{"compound": "monoclinic ZnMoO4", "space_group": "P2/c, No. 13", "method": "r2SCAN with the gap of HSE06, with independent particles", "maximum principal index of refraction at λ = 450 nm": 2.68}
{"compound": "orthorhombic PbSn2O6", "space_group": "Pbcn, No. 60", "method": "DEVSIM, from AMSET on HSE06's bands", "on-state current of the n-type transistor [μA/μm]": 914}
{"compound": "orthorhombic CuRhRuO4", "space_group": "Imma, No. 74", "method": "r2SCAN", "site magnetic moment (max.) [μB]": 0.96, "volume magnetization μ_0M [T]": 0.30, "abs(P(E_F)) [%]": 100}
{"compound": "trigonal NaLi7Zn4Se4S4", "space_group": "P3m1, No. 156", "method": "r2SCAN", "remark": "without LO-TO splitting", "highest Γ-point phonon frequency [cm-1]": 452}